Simulation summary

When a film of MoSe₂(0001) (P6₃/mmc) on Ca₂AsI(0001) (R3̄m) is calculated with r2SCAN+rVV10, the work of separation is 0.158 J/m², the shortest distance across is 3.79 Å and the interface dipole is 0.153 eV.